{"compound": "Zn2SnO4 (P4122) with Sb on 12.5% of the Zn sites (3.1×10²¹ cm⁻³)", "system": "periodic array of neutral dopants, site beside 4 O, at the undoped r2SCAN lattice, site symmetry 2, no spin-orbit coupling", "method": "LAK on r²SCAN geometries", "remark": "not checked against measurements; its carriers are neither clearly free nor bound", "calculated mean energy of the Sb s level in the gap (above the valence band edge) [eV]": 1.18, "calculated bottom of the Sb s level in the gap (above the valence band edge) [eV]": 0.47, "calculated top of the Sb s level in the gap (above the valence band edge) [eV]": 1.60, "filling of the Sb s level in the gap [%]": 100, "share on Sb of the Sb s level in the gap [%]": 31}